First-principles data

Crystal	Symmetry	Case	Method	Result	measured
Be3NbN3	P-6m2	-	r2SCAN	density 4.84 g/cm³; energy above competing phases 19 meV/atom; cohesive energy 5.82 eV/atom	-
CdTiO3	Pnma	-	r²SCAN+U	density 6.28 g/cm³; energy above competing phases 27 meV/atom	density = 6.5 g/cm³ (orthorhombic, 298 K)
Pr₂CuO₄	Cmce	-	r2SCAN	density 7.30 g/cm³; energy above competing phases 28 meV/atom	-
SmZr₂N₃	P3̄m1	-	r2SCAN	density 7.88 g/cm³; energy above competing phases 10 meV/atom; states at Fermi level 0.27 per eV per atom	-
ZnSnBi₂	I4̄2d	-	r²SCAN+rVV10	density 7.34 g/cm³; cohesive energy 2.48 eV/atom; states at Fermi level 0.053 per eV per atom	-
AsO	P2₁/c	-	r²SCAN+rVV10	density 4.59 g/cm³; energy above competing phases 170 meV/atom; cohesive energy 3.87 eV/atom	-
Zn₂InCl₅	Fd3̄m	-	r²SCAN+rVV10	density 3.24 g/cm³; energy above competing phases 8 meV/atom; cohesive energy 2.86 eV/atom	-
Ti₁₅WO₃₂	Fmmm	spin polarisation off	r²SCANh	density 4.72 g/cm³	-
inverse trirutile Cr2WO6	P42/mnm	-	r²SCAN+U	density 6.81 g/cm³; energy above competing phases -19 meV/atom	density = 6680 kg/m³
Ni₂Pt₇	Immm	-	r2SCAN	density 18.92 g/cm³; energy above competing phases 43 meV/atom; cohesive energy 5.50 eV/atom; states at Fermi level 1.06 per eV per atom	-
Pt₄Ga₃Ge₄	R3̄m	-	r2SCAN	density 11.16 g/cm³; energy above competing phases 42 meV/atom; cohesive energy 4.69 eV/atom; states at Fermi level 0.20 per eV per atom	-
Al4CO4	P21	-	r2SCAN	density 2.86 g/cm³; energy above competing phases 58 meV/atom; cohesive energy 6.16 eV/atom	-
Mg2Co12Ni8AlB6	F-43m	-	r2SCAN	density 7.62 g/cm³; energy above competing phases 35 meV/atom; cohesive energy 4.98 eV/atom; states at Fermi level 0.74 per eV per atom	-
AlOCl	Pmmn	-	r²SCAN+rVV10	density 2.95 g/cm³; energy above competing phases 5 meV/atom; cohesive energy 5.33 eV/atom	density = 2.6 g/cm³ (powder, X-ray density, X-ray diffraction)
ScSiSe3	R-3	-	r²SCAN+rVV10	density 4.23 g/cm³; energy above competing phases -1 meV/atom; cohesive energy 4.63 eV/atom	-
Mg3RuGa2	Immm	-	r2SCAN	density 4.90 g/cm³; energy above competing phases 38 meV/atom; cohesive energy 3.06 eV/atom; states at Fermi level 0.34 per eV per atom	-